Crystal; System; Method; Remark; Result
Si dangling bond (backed by two Si and one Ge) with B in place of the Si near the interface of HfO2/SiO2 on Si0.75Ge0.25(001) strained to Si; distance into Si₀.₇₅Ge₀.₂₅ from interface 1: 0.5 Å (upper (001) face of Si₀.₇₅Ge₀.₂₅, SiO₂ overlayer); HISS; "one site in one model; the same calculation in HSE06 missed its lab check"; defect transition level (0/-1) above E_V of Si₀.₇₅Ge₀.₂₅ 0.95 eV
silicon vacancy near the interface between SiO₂ and Si₀.₇₅Ge₀.₂₅(110) strained to the Si lattice; Si₀.₇₅Ge₀.₂₅ side of interface 1, d = 2.9 Å, NN = 2 Ge + 2 Si; r2SCAN; "one site in one model; includes a wider rearrangement of the stack; its rebonding leaves an atom further out short of a bond; not converged with the cell's size; the same calculation in HSE06 missed its lab check"; defect transition level (0/-2) above E_V of Si₀.₇₅Ge₀.₂₅ 0.50 eV